DFT results

formula  system  method  remark  0 K thermochemical limit for the reaction [eV]
gas-phase dissociative ionization e⁻ + Pt(CO)2(NCMe) → Pt(CO)(NCMe) + CO⁺ + 2 e⁻  NCMe: acetonitrile  ωB97M-V//ωB97X-D3(BJ)  not checked against measurements; unsure, as CCSD(T) disagrees  14.90